First-principles data

crystal	symmetry	system	method	remark	result
clean TiN(100) surface with an adsorbed Ta_6 cluster	-	lowest heaped or upright form	r2SCAN+rVV10	-	closest Ta···Ta contact within the cluster 2.58 angstrom; closest contact with a surface N atom 1.98 angstrom; cluster net charge from Bader analysis 1.00 e; net Hirshfeld spin moment of the cluster 0.5 μB; adhesion energy of the cluster to the support, without cluster relaxation energy (positive = attractive) 15.11 eV
OH- and H-passivated Si(100)-2×1 (one of each per dimer, OH lining one side of the row and H the other)	-	C atom (in CO; bonded to O, and to 2 Si of the surface) of reacted CO (inserted into a surface Si-Si bond), coverage 0.85 per nm²	r2SCAN on r2SCAN+rVV10 geometries	other products may be lower; less sure, as electrons probably drifted into a level that the hole pulls down	final-state Bader charge of C, including the core-hole charge -0.67 e; Bader electrons gained by the adsorbate upon core-hole creation (overestimates the charge transfer) 0.79
gaseous Ru(PH3)	-	name: (phosphine)ruthenium	ωB97M-V//ωB97X-D3(BJ)	the singlet is spin-contaminated, so the true gap is probably about twice this; a species has a lower, rearranged form	singlet–triplet electronic energy gap (E_S − E_T) 0.31 eV
Rh	Fm-3m, #225	isolated 1.76 nm thick (111) slab, 8 atomic layers, with 8 O atoms/nm² adsorbed in an ordered layer on the top face, 300 K, current along [10-1]	PBEsol on rescaled r2SCAN geometries	not checked against measurements; functionals differ widely on its moments	ballistic conductance per width G/W at -0.2 eV relative to the Fermi level 36.8 G₀/nm; ballistic conductance per width G/W at -0.1 eV relative to the Fermi level 35.9 G₀/nm; ballistic conductance per width G/W at +0.1 eV relative to the Fermi level 34.0 G₀/nm; ballistic conductance per width G/W at +0.2 eV relative to the Fermi level 32.8 G₀/nm
CuAu-I GaAlAs2	-	antimony-on-aluminum substitution (Sb_Al), an ordered alloy	r2SCAN with HSE06 band edges	-	no-phonon line energy for electron trapping by the defect in charge state +2 1.02 eV; reorganization energy for electron capture by the q = +2 defect 0.20 eV; average phonon energy ⟨ħω⟩ for electron trapping at a defect of charge +2 27 meV; lower-bound Huang-Rhys factor for capture of an electron by the defect with charge +2 7.2; classical activation energy for non-radiative electron capture by a centre of charge +2 0.84 eV; PL band width W(300 K) for electron capture by the +2 state 0.25 eV
C replacing one Se atom in isolated 1L pentagonal PdSe2	-	-	dielectric-dependent range-separated hybrid r2SCAN	such values missed their lab check	(0/−) defect level above the top of the valence band 2.42 eV; (0/−) defect level below the bottom of the conduction band 0.39 eV; charge-state transition energy E(0/-1) on the absolute vacuum scale -3.88 eV
amorphous In-Ga-Zn oxide (In:Ga:Zn = 1:1:2)	-	O atom (bonded to 2 In and 1 Ga; 3.13 Å from the defect) at an O vacancy holding two H (charge +2; as one H on metal and a hydroxyl; the missing O was bonded to 1 In and 3 Zn; nearest metals Zn at 2.0 Å, Zn at 2.0 Å, In at 2.1 Å, Zn at 2.4 Å and Zn at 3.6 Å)	r2SCAN meta-GGA	not checked against measurements; a learned potential made the glass; without the cell's charged background, about 0.2 eV higher per unit of positive charge; with the core hole its sign may differ	O 1s XPS binding energy shift (initial-state approximation) referenced to the mean of all O sites in the defect-free film 0.07 eV; defect-induced initial-state shift in the O 1s binding energy of the same atom 0.15 eV
amorphous InGaZnO4 of low density (5.53 g/cm³)	-	Ga atom (bonded to 4 O; 3.58 Å from the defect) at an O vacancy holding one H (charge -1; as H on metal; the missing O was bonded to 1 In, 1 Ga and 2 Zn; nearest metals Ga at 1.9 Å, Zn at 2.0 Å, In at 2.2 Å, Zn at 2.7 Å and Ga at 3.5 Å)	r2SCAN meta-GGA	not checked against measurements; a learned potential made the glass; it may ionize in a larger cell; metals trap two of the electrons, and in HSE06 such forms are almost never as stable as charge +1; without the cell's charged background, about 0.2 eV higher per unit of positive charge; with the core hole its sign may differ	Ga 1s XPS binding energy shift (initial-state approximation) referenced to the mean of all Ga sites in the defect-free film 0.00 eV; defect-induced initial-state shift in the Ga 1s binding energy of the same atom 0.03 eV
hydroxylated monoclinic HfO2(-111), with 2.3 terminal OH and 2.3 bridging OH per nm²	-	band of the Hf-Cl stretch of Cl bonded to Hf (mixed with the skeletal bend at Hf bonded to three Cl and three O; skeletal bend at Hf bonded to Cl and six O; one mode per cell) at the reacting site before the step O-HfCl3* + H2O → O-HfCl2(OH)* + HCl (earlier: HfCl4 binds at O-H and loses Cl as HCl), 1.3 nm² cell	r2SCAN+rVV10	less sure, as it couples to atoms that were held	relative contribution of the named vibration to the band 43 %
TaNCl4(ads) on nitrogen-terminated ε-TaN(10-11)	-	-	rev-vdW-DF2	some starts fell apart, so it may be short-lived	minimum Ta(ads)-Ta(surf) bond distance 3.35 angstrom; shortest Cl–Ta bond length between adsorbate and surface 2.58 angstrom; shortest N–Ta bond length between adsorbate and surface 2.11 angstrom; longest tantalum-chlorine bond length in the adsorbate 2.55 angstrom; r(Ta–N) within the adsorbate 1.84 angstrom
gas-phase DI channel e⁻ + WO2(NH2)2 → 2e⁻ + WO(NH2)2⁺ + O	-	-	r2SCAN-D4//ωB97X-D3(BJ)	not checked against measurements	thermochemical threshold at 0 K 14.36 eV
amorphous In-Ga-Zn oxide (In:Ga:Zn = 5:1:3)	-	O atom (bonded to 2 In, 1 Ga and 1 Zn; 3.98 Å from the defect) at interstitial H (charge -1; as a hydroxyl; nearest metals Zn at 2.3 Å, Zn at 2.6 Å, Zn at 2.6 Å, In at 2.7 Å and Ga at 3.0 Å)	LAK on r2SCAN geometries	such values missed their lab check; a learned potential made the glass; it may ionize in a larger cell; metals trap two of the electrons, and in HSE06 such forms are almost never as stable as charge +1; the sign means little, as η is near 1	¹⁷O quadrupolar coupling constant C_Q -2.12 MHz
amorphous In-Ga-Zn oxide (In:Ga:Zn = 3:2:1)	-	O atom (bonded to 1 In, 2 Ga and 1 Zn at 1.88 to 2.42 Å), defect-free, quenched sample 1	r2SCAN with semicore states	such values missed their lab check; a learned potential made the glass	¹⁷O quadrupolar coupling constant C_Q 4.62 MHz
single-layer α-In2Se3	-	at -4% biaxial strain, uniform polarization reversal at fixed lattice	HSE06 on r2SCAN+rVV10 geometries	not checked against measurements; not at this method's own saddle	switching barrier 20.54 meV per 5-atom cell
wurtzite-type AlN with beryllium substituted on 8.33% and zirconium on 8.33% of the cation sites	-	stress-free, one quasi-random Al40Be4Zr4N48 cell	r2SCAN+rVV10	-	effective CN of N 3.9; mean bond distance of N to its bonded neighbours 1.898 angstrom
SiF3 adsorbate on the (101) surface of α-cristobalite SiO2 with a single silanol coverage of 4.9 per nm²	-	coverage 0.61 per nm², intact	r2SCAN+rVV10	at best metastable, as a reacted form is lower in r2SCAN+rVV10	net QTAIM charge of the adsorbate -0.02 e; shift in the local vacuum level above the surface upon adsorption 0.25 eV; absolute net spin population of the adsorbate from Hirshfeld analysis 0.81 μB
NiF2 adsorbate on Ni-terminated δ-Ni2Si(100) (lattice axes b < a < c)	-	-	detailed balance with unit sticking on optB88-vdW//rev-vdW-DF2	the same calculation in rev-vdW-DF2 missed its lab check on binding energies; a pose with a barely broken bond is lower; some starts fell apart, so it may be short-lived	log10 of the desorption rate constant in s⁻¹ at 200 °C -13.1; log10 of the desorption rate constant in s⁻¹ at 300 °C -8.0; log10 of the desorption rate constant in s⁻¹ at 400 °C -4.4
monolayer HfS2 on monolayer H-MoTe2 in antiparallel AbA BaC stacking	-	sites lettered from the bottom, anions in capitals, strained to a common lattice	DFT-LDA	not checked against measurements; rough, as the gap is nearly or fully closed	vacuum-aligned VBM (upper-side vacuum) -5.542 eV; E_CBM w.r.t. the vacuum above the top surface -5.537 eV
surface step AlH3Cl* + TiCl3* → TiHCl3* + AlH2Cl* on the aluminum-terminated (110) face of Al3Ti	-	-	rev-vdW-DF2	the saddle is only one stage's, and another may be higher; DFT didn't follow the whole path	TS Al···H distance (bond cleavage) 1.63 angstrom; hydrogen-titanium distance in the activated complex (bond being formed) 2.96 angstrom; absolute value of the transition-state imaginary frequency, frozen slab 98 cm-1; net Bader charge of the adsorbate at the transition state -2.16 e; zero-point vibrational energy correction to the forward reaction barrier -0.01 eV
a-InGaZnO (In:Ga:Zn = 2:1:1)	-	O atom (bonded to 1 In and 2 Ga at 1.87 to 2.12 Å), defect-free, quenched sample 2	r2SCAN with semicore states	such values missed their lab check; a learned potential made the glass	¹⁷O quadrupolar coupling constant C_Q 5.10 MHz
4H-SiC	P6_3mc, #186	copper-on-carbon substitution (Cu_C), 4H polytype, quasi-cubic (k) C site, neutral, 3 unpaired electrons, 1e20 defects/cm³, averaged over directions	r2SCAN + T-matrix and Boltzmann transport	this method missed its lab check; leaves out scattering by the defect's spin or reorientation	300 K lattice thermal conductivity with phonon MFPs boundary-limited to 20 nm 24.2 W/m-K; 300 K lattice thermal conductivity with phonon MFPs boundary-limited to 100 nm 50.3 W/m-K; 300 K lattice thermal conductivity with phonon MFPs boundary-limited to 1000 nm 84.1 W/m-K
reaction Cu(P(CH3)3)(acac)* → Cu(P(CH3)3)* + acac* on Cu(111)	-	acac: acetylacetonate	harmonic transition-state theory on RPBE//rev-vdW-DF2	the reactant is unbound in this method, so this means little	base-10 logarithm of the forward reaction rate constant in s⁻¹ at 200 °C 9.0; base-10 logarithm of the forward reaction rate constant in s⁻¹ at 300 °C 9.7; base-10 logarithm of the forward reaction rate constant in s⁻¹ at 400 °C 10.2
reaction TiCl* → Ti* + Cl* on Si/Ti-terminated C54-TiSi2(131) (axes a < b < c)	-	-	r2SCAN+rVV10//rev-vdW-DF2	this method puts whole depositions too far uphill	reaction energy E_rxn, non-interacting separate adsorbates 0.68 eV
Ru(CH3NC(CH3)NCH2) on the Ru(10-11) surface	-	-	optB88-vdW//rev-vdW-DF2	the same calculation in rev-vdW-DF2 missed its lab check	E_form using solid Ru and CH4, NH3 and H2 gases as references 3.38 eV
fourth transition state in the aqueous cleavage of the Si-O bond of Si(OH)3-OTi(OH)3 (a cluster model of a silicate of Ti) by HF with H3O⁺	-	3 further explicit waters, etchant at 1 mol/L, its parts already together, associative path; at this point: Si-O breaks and H transfer	B3LYP-D4/C-PCM	-	Si–O_LG distance (LG: leaving group) 1.913 angstrom; imaginary frequency magnitude 487 cm-1
clean Co(0001)	-	reaction [C2H3O2]* + Ru(tmm)(CO)3 → [C2H3O2]Ru(tmm)(CO)2* + CO (Ru(tmm)(CO)3 = tricarbonyl(trimethylenemethane)ruthenium) at a full inhibitor layer of acetic acid (bound by AcOH → C2H3O2* + ½ H2; 6.8 per nm²), 1.47 nm² cell, gas at 10 Pa	transition-state theory on rev-vdW-DF2//r2SCAN+rVV10	not checked against measurements; from a constrained structure, not a true saddle; the separated products may be too high; with estimated vibrations	log10 of the net turnover frequency in s⁻¹ at 150 °C, neglecting competing reactions -21.1; log10 of the net turnover frequency in s⁻¹ at 250 °C, neglecting competing reactions -17.3; log10 of the net turnover frequency in s⁻¹ at 350 °C, neglecting competing reactions -14.7
aqueous Sn-O scission with OH⁻ as the etching species (Sn(OH)3-OSn(OH)3 cluster for SnO2)	-	2 further explicit waters, etchant at 1 mol/L, hydrolysis	PBE0-D3(BJ)/SMD//B3LYP-D4	this method missed its lab check; the metal has fewer neighbors than in many solids, so may react far more easily than its film; the metal may hold too few waters; ωB97M-V's barriers on metals are below measured ones; forms with a further bridge, which can be much lower, were left out	overall free-energy barrier ΔG‡ (25 °C, largest climb from the reactants or any earlier minimum) 42.8 kJ mol⁻¹; log10 k (Eyring, per bond, k in s⁻¹, 25 °C, 1 M etchant) 5.3
gas-phase dissociation TaCl3(OiPr) → TaCl3 + OiPr	-	-	ωB97M-V//ωB97X-D3(BJ)	not checked against measurements; a ground state's spin is unsure; spin-contaminated	bond dissociation energy (BDE) at 0 K 4.54 eV
amorphous ternary oxide containing gallium and zinc in a mole ratio of 1 to 5	-	O atom (of a hydroxyl; neighbours Zn at 1.92 Å (which has 4 O), Zn at 2.07 Å (4 O), Zn at 2.09 Å (4 O); H at 0.997 Å; 1.0 Å from the defect) at interstitial H (charge +1; as a hydroxyl; nearest metals Zn at 2.3 Å, Zn at 2.4 Å, Zn at 2.5 Å, Zn at 2.7 Å and Zn at 3.0 Å)	r2SCAN ΔSCF	a learned potential made the glass; without the cell's charged background, about 0.2 eV higher per unit of positive charge	O 1s binding energy relative to the average for oxygen in the defect-free film 1.66 eV
a free-standing (101) film of 8 cation layers cut from polar orthorhombic (Pca21) ZrO2	-	polar axis c, with 1 × (O replaced by N on the positive face and O replaced by F on the negative face) per 37 Å² cell	LDA on r2SCAN+rVV10 geometries	not checked against measurements	γ_surf (mean of both faces, relative to the crystal and free HF and NH3 and H2O at 0 K) 1.91 J/m²; energy relative to the bulk monoclinic (P21/c) phase and free HF and NH3 and H2O at 0 K 592.9 meV per cation; parent bulk phase energy with the monoclinic (P21/c) bulk set to zero 40.1 meV per cation; energy change from the bare film (per pair of charges put on the faces, taking up HF and NH3 and giving off H2O, negative if favorable) -0.519 eV; vacuum-level shift on going from the negatively to the positively polarised face -0.91 eV
Si–H bond scission by H3PO4(aq) in the Si(SiH3)3–H cluster model of Si	-	3 further explicit waters, etchant at 1 mol/L, direct path with no adduct	PBE0-D3(BJ)/SMD//B3LYP-D4	this method missed its lab check; the change with temperature is unreliable	log10 k (Eyring, per bond, k in s⁻¹, 80 °C, 1 M etchant) -5.0; log10 k (Eyring, per bond, k in s⁻¹, 160 °C, 1 M etchant) -3.3
phosphosilicate glass with one P to eight Si (modelled as Si32P4O74)	-	one H2O molecule	r2SCAN+rVV10	not checked against measurements; the glass is a bond-switching model; in some cells a lower path may be missing, or one of the path's saddles is unconfirmed, so the barrier may be too low	5-cell median of the bottleneck energy on the easiest permeation path through the glass, relative to the permeant in vacuum 0.13 eV; ZPE-corrected permeation barrier (highest point on the lowest-barrier path through the glass, relative to the free gas, median of 5 cells) 0.24 eV; median of E_TS − E_min for diffusion over 5 cells (TS: highest point of the easiest path through the glass, min: lowest-energy site) 0.77 eV; diffusion barrier including zero-point energy, from the lowest-energy site to the top of the easiest path through the glass (median over 5 cells) 0.76 eV